Task: estimate the BEEF-vdW result for RbKAuP (space group Ama2) (remark: doubtful).
Answer: hole eff. mass (directional harmonic avg.) 1.603 m0

Task: estimate the r²SCAN result for Mg3CdZn4S8 (space group P3m1).
Answer: hole eff. mass (directional harmonic avg.) 0.669 m0

Q: What does PBEsol+D3(BJ) give for LiBeP (space group P4/nmm) (+1.5% uniaxial strain along [001], other dimensions held)?
A: The hole eff. mass (directional harmonic avg.) is 0.346 m0, the strain energy Es is 0.975 meV/atom and the uniaxial stress (+ tensile, − compressive) is 1.903 GPa.

Task: estimate the optB88-vdW result for HgHCl (space group P1).
Answer: hole eff. mass (directional harmonic avg.) 1.318 m0

Task: estimate the GGA-PBEsol result for CaMg2Sb2O8 (space group P-3) (remark: doubtful).
Answer: hole eff. mass (directional harmonic avg.) 5.458 m0

Task: estimate the SCAN+rVV10 result for Cu2CdGeS2Se2 (space group Fmm2).
Answer: hole eff. mass (directional harmonic avg.) 0.601 m0

Q: What does BLYP give for Al3AsSb2 (space group P3m1) (remark: doubtful: the gap is so narrow that the bands may be inverted)?
A: The hole eff. mass (directional harmonic avg.) is 0.134 m0.

Task: estimate the GGA-PBEsol result for LiCuGa2Se3S (space group Cm).
Answer: hole eff. mass (directional harmonic avg.) 0.357 m0, shear modulus (VRH average) 25.24 GPa, Hill Young's modulus EH 66.01 GPa, maximum phonon frequency at Γ (simulation cell) 423.4 1/cm, energy relative to the composition-weighted average of LiCuGa2Se4 and LiCuGa2S4 in their I-42m forms 2.363 meV/atom and ν_VRH 0.308

Q: What does r²SCAN give for LiNbOsGe (space group F-43m)?
A: The hole eff. mass (directional harmonic avg.) is 0.461 m0.

Q: What does r2SCAN-L give for Ba3Lu2Se6 (space group I4/mmm)?
A: The hole eff. mass (directional harmonic avg.) is 0.604 m0.

Task: estimate the rev-vdW-DF2 result for SrCu2SiS3Se (space group P1).
Answer: hole eff. mass (directional harmonic avg.) 1.296 m0

Task: estimate the r2SCAN+D3(BJ) result for LuYO3 (space group P2/m).
Answer: hole eff. mass (directional harmonic avg.) 0.967 m0

Task: estimate the mBEEF result for CaHfN2 (space group P4/nmm).
Answer: hole eff. mass (directional harmonic avg.) 0.658 m0

Task: estimate the AM05 result for In2GaAlN4 (space group I-4).
Answer: hole eff. mass (directional harmonic avg.) 0.359 m0

Task: estimate the GAM result for Pb3CdS4 (space group Pmmm) (remark: doubtful).
Answer: hole eff. mass (directional harmonic avg.) 0.183 m0

Task: estimate the r²SCAN result for MgGa2SnO6 (space group R3).
Answer: hole eff. mass (directional harmonic avg.) 1.665 m0